First-principles data

At the DFT (PBEsol) level, Al2PBi (R3m, rhombohedral) shows a G_H of 29.12 GPa, a polycrystalline Young's modulus (Hill) of 74.79 GPa, a C11 of 99.75 GPa, a C12 of 38.95 GPa, a C13 of 31.29 GPa and a C33 of 117.9 GPa.
At the MACE-MPA-0+D3(BJ) (machine-learned potential) level, Cd3BeS2Se2 (Cmm2, orthorhombic) shows a G_H of 19.20 GPa, a polycrystalline Young's modulus (Hill) of 51.94 GPa, a ν_VRH of 0.353, a v_L (polycrystal) of 4.094 km/s, a polycrystalline transverse sound velocity of 1.952 km/s and a Debye temperature from elastic wave velocities of 228.5 K.
According to MACE-MPA-0 (machine-learned potential), MgPtTiO4 (magnesium platinum titanium oxide) (Imma, orthorhombic) has a G_H of 27.45 GPa, a polycrystalline Young's modulus (Hill) of 75.48 GPa, a ν_VRH of 0.375, a v_L (polycrystal) of 4.598 km/s, a polycrystalline transverse sound velocity of 2.058 km/s and a Debye temperature from elastic wave velocities of 300.9 K.
At the SevenNet-l3i5 (machine-learned potential) level, K8GaNbO8 (potassium gallium niobium oxide) (C2/m, monoclinic) shows a G_H of 8.82 GPa, a polycrystalline Young's modulus (Hill) of 23.45 GPa, a ν_VRH of 0.330, a v_L (polycrystal) of 3.581 km/s, a polycrystalline transverse sound velocity of 1.805 km/s and a Debye temperature from elastic wave velocities of 219.9 K.